Calculated properties

When ordered Sn0.5Ge0.5 (R-3m) is calculated with DFT-PBEsol, the electronic density of states near the Fermi level (within about 0.4 eV) is 0.180 states/eV per atom. We ran TPSS on Mg6SnAs (magnesium tin arsenide) (Amm2) and found that its electronic density of states near the Fermi level (within about 0.4 eV) is 0.364 states/eV per atom. We ran DFT (r2SCAN) on PdAs2 (Pa-3) and found that its electronic density of states near the Fermi level (within about 0.4 eV) is 0.240 states/eV per atom. When Sc substituting for Nb in TaNbC2 (R-3m) (1 in 7) is calculated with DFT-PBE, the electronic density of states near the Fermi level (within about 0.4 eV) is 0.324 states/eV per atom.